According to r²SCAN+rVV10, monoclinic RbAuBr3 [C2/m, No. 12] (remark: without LO-TO splitting) has a highest Γ-point phonon frequency of 237 cm^-1.

According to r²SCAN+U, Y5V2O12 [C2/m] (remark: has imaginary modes; without LO-TO splitting) has a highest Γ-point phonon frequency of 742 cm^-1.

At the DFT-r2SCAN level, half-Heusler TmNiSb (remark: without LO-TO splitting) shows a highest Γ-point phonon frequency of 182 cm^-1.

According to DFT-r2SCAN, BeSnP2 [I-42d] (remark: without LO-TO splitting) has a highest Γ-point phonon frequency of 569 cm^-1.

At the r²SCAN+rVV10 level, Ca4Sb2S [I-42d] (remark: without LO-TO splitting) shows a highest Γ-point phonon frequency of 242 cm^-1.

At the DFT-r2SCAN level, trigonal Ba3P6O6N8 [P-3, No. 147] (remark: without LO-TO splitting) shows a highest Γ-point phonon frequency of 1228 cm^-1.

At the DFT-r2SCAN level, orthorhombic Ba5HfN4F2 [Amm2, No. 38] (remark: without LO-TO splitting) shows a highest Γ-point phonon frequency of 654 cm^-1.

At the r²SCAN+rVV10 level, tetragonal Sr2OTe [P4/nmm, No. 129] (remark: without LO-TO splitting) shows a highest Γ-point phonon frequency of 402 cm^-1.

According to r²SCAN+U, Ca2AlWO6 [P21/c] (remark: without LO-TO splitting) has a highest Γ-point phonon frequency of 846 cm^-1.

According to DFT-r2SCAN, tetragonal CsNi(CN)2Cl [I4/mmm, No. 139] (remark: without LO-TO splitting) has a highest Γ-point phonon frequency of 2229 cm^-1.

According to r²SCAN+U, monoclinic MnP4O11 [P21/c, No. 14] (remark: without LO-TO splitting) has a highest Γ-point phonon frequency of 1341 cm^-1.

At the r²SCAN+rVV10 level, trigonal CaRe3(OH)3S4·3H2O [P-3, No. 147] (remark: without LO-TO splitting) shows a highest Γ-point phonon frequency of 3652 cm^-1.